Simulation summary

crystal	system	theory	remark	result
5-layer stack of WS2 in AbA BcB CbC BcB AbA stacking	sites lettered from the bottom, anions in capitals	HSE06 on r2SCAN+rVV10 geometries	not checked against measurements	theoretical electronic band gap 1.69 eV
single-layer WS2 stacked on polar single-layer CuBiP2S6	2×2 on 1×1 cells, the polar layer strained to fit, the polar layer's dipole away from WS2, which lies on its side without the Cu	HSE06 on r2SCAN+rVV10 geometries	not checked against measurements	theoretical electronic band gap 2.13 eV
O-deficient monoclinic ZrO2 (P21/c) with 1.56% of O sites vacant and uncompensated	stress-free, Zr32O63 cell	HSE06 on r2SCAN+rVV10 geometries	not checked against measurements	theoretical electronic band gap (counting any defect levels) 2.20 eV
layered hexagonal GaN alloyed with Lu (25% of the cation sublattice), flat layers imposed	stress-free, one quasi-random Ga36Lu12N48 cell	r2SCAN+rVV10	the same calculation in HSE06 missed its lab check	theoretical electronic band gap (counting any defect levels) 1.52 eV
antipolar orthorhombic (Pbca) ZrO2 co-doped with 3.12 cat.% Sc and 3.12 cat.% Nb	stress-free, one quasi-random Zr30ScNbO64 cell	r²SCAN	not checked against measurements	theoretical electronic band gap (counting any defect levels) 3.61 eV
layered hexagonal (held flat) GaN with Sc on 8.33% of the cation sites	clamped to the wurtzite phase's (0001) plane at -3% biaxial strain, one quasi-random Ga44Sc4N48 cell	HSE06 on r2SCAN+rVV10 geometries	this method missed its lab check	theoretical electronic band gap (counting any defect levels) 2.96 eV
wurtzite GaN with In on 8.33% of the cation sites	(0001) film at +2% biaxial strain, one quasi-random Ga44In4N48 cell	HSE06 on r2SCAN+rVV10 geometries	this method missed its lab check	theoretical electronic band gap (counting any defect levels) 2.70 eV
α-PbO2-type polymorph of TiO2 with 2 substitutional Te (Ti site) per 8 TiO2 units	one quasi-random cell, stress-free, space group Pc	HSE06 on r2SCAN+rVV10 geometries	not checked against measurements; the α-PbO2-type cell's phonons weren't tested	theoretical electronic band gap 2.75 eV
perovskite SrTiO3 with 1 Sc_Ti and 1 Ta_Ti substitutions in 4 formula units	lowest arrangement found, stress-free, space group P1	HSE06 on r2SCAN+rVV10 geometries	not checked against measurements; its symmetry isn't settled	theoretical electronic band gap 3.80 eV
wurtzite GaN alloyed with In at 33.3% of the cation sites	stress-free, one quasi-random Ga32In16N48 cell	HSE	this method missed its lab check	theoretical electronic band gap (counting any defect levels) 2.11 eV
Zn:ZrO2 in the antipolar Pbca phase, 3.12 cation% Zn, with compensating V_O on 1.56% of O sites	stress-free, one quasi-random Zr31ZnO63 cell	DFT-LDA	not checked against measurements	theoretical electronic band gap (counting any defect levels) 3.49 eV
Pca2_1 Hf0.5Zr0.5O2:Mo with 12.5% Mo and 6.25% charge-compensating vacancies, both on the cation sublattice	stress-free, one quasi-random Zr14Hf12Mo4O64 cell	HSE06 on r2SCAN+rVV10 geometries	not checked against measurements	theoretical electronic band gap (counting any defect levels) 3.10 eV